Computed values

* α-PdCl2, (110) surface, reaction Pd* + 2 Cl* + 2 PEt3(g) → Pd vacancy + PdCl2(PEt3)2(g) at a top Pd atom (originally bonded to 4 Cl), cell area 1.55 nm²: r²SCAN+rVV10 (remark: not checked against measurements) energy change of the overall reaction per etched atom -0.12 eV